Simulation summary

compound  space group  case  theory  share of the heat-carrying phonons' scattering that is by four-phonon collisions at 300 K by the Boltzmann equation in PBEsol [%]  free path beyond which half of the heat is carried at 300 K by the Boltzmann equation in PBEsol [nm]
α-Ga2O3  R-3c  temperature: 300  GGA-PBEsol  5  62.6